Computed values

compound	space group	method	lowest q = 0 optical phonon frequency ν_opt (minus sign if imaginary) [cm-1]
Fe4PtNi3	Cmmm, #65	EAM (force field)	87.67